Q: What does r2SCAN meta-GGA give for PbPd7Sn7 (space group Pm)?
A: The ΔHf is -0.41 eV per atom.